Calculated properties

According to Stillinger-Weber (force field), Zn4HgS3Se2 in No. 160 has a bulk modulus of 77 GPa.